MgSbO(PO4) (space group C2/c) was studied in r2SCAN+U+rVV10, where its heat of formation equals -2.4 eV/atom.
orthorhombic GeTeS (space group Pmmn) was studied in r2SCAN+rVV10, where its heat of formation equals -0.1 eV/atom.
rhombohedral Mg2In2Te5 (space group R-3m) (no spin) was studied in r2SCAN+rVV10, where its heat of formation equals -0.7 eV/atom.
tetragonal Ni5B3 (space group P4/ncc) was studied in r2SCAN, where its heat of formation equals 0.1 eV/atom.
Within PBEsol, Zr2Fe2Sn (space group P4/mbm) is found to have a heat of formation of -0.3 eV/atom.
Within r2SCANh, tetragonal GaTiTaO6 (space group P-421m) is found to have a heat of formation of -2.9 eV/atom.
tetragonal spinel FeCr2O4 was studied in r2SCAN+U, where its heat of formation equals -2.2 eV/atom. As measured, FeCr2O4 (chromite, Fd-3m) has a formation enthalpy of -1444.7 kJ/mol, or -2.139 eV/atom (298 K).
Within r2SCAN, MnTiO4 (space group Pmn21) is found to have a heat of formation of -2.7 eV/atom.
Within r2SCAN, orthorhombic Sr2Sc2O5 (space group Imma) is found to have a heat of formation of -3.4 eV/atom.
Within r2SCAN, YCu3O6 (space group C2/c) is found to have a heat of formation of -1.4 eV/atom.
triclinic Ag2IrWO6 (space group P-1) was studied in r2SCAN, where its heat of formation equals -1.2 eV/atom.
rhombohedral Fe2Be13B4 (space group R-3m) was studied in r2SCAN, where its heat of formation equals 0.0 eV/atom.
Within r2SCAN+rVV10, orthorhombic NiAuTe (space group Pnma) is found to have a heat of formation of 0.0 eV/atom.
hexagonal Nb3Cr2In (space group P63/mmc) was studied in r2SCAN, where its heat of formation equals 0.1 eV/atom.
monoclinic AgSiTe2 (space group Pc) was studied in r2SCAN+rVV10, where its heat of formation equals -0.1 eV/atom.
orthorhombic LiO2 (space group Fdd2) (no spin) was studied in r2SCAN, where its heat of formation equals -1.0 eV/atom.
TlPtAlSe4 (space group P-1) (no spin) was studied in r2SCAN+rVV10, where its heat of formation equals -0.5 eV/atom.
Within r2SCAN, orthorhombic Ti2Zn3Sn (space group Immm) is found to have a heat of formation of -0.3 eV/atom.
monoclinic BaZnFeF7 (space group P21/c) was studied in r2SCAN+U, where its heat of formation equals -3.1 eV/atom.
Within r2SCAN, trigonal AlGe (space group P-3m1) is found to have a heat of formation of 0.3 eV/atom.
triclinic BaYNiO4 (space group P-1) was studied in r2SCAN+U, where its heat of formation equals -2.6 eV/atom.
GeSiO4 (space group P2/c) was studied in r2SCAN, where its heat of formation equals -2.3 eV/atom.
Within r2SCAN, triclinic RhBF6 (space group P-1) is found to have a heat of formation of -2.4 eV/atom.
Within r2SCAN, orthorhombic MnFeHfN3 (space group Pmn21) is found to have a heat of formation of -0.9 eV/atom.